First-principles data

HSE06 hybrid DFT gives P substituting for S (3-fold site) in MgTi4S8 (R-3m) (1 in 32) a density of states within about 0.4 eV of the Fermi level of 0.317 states/eV per atom.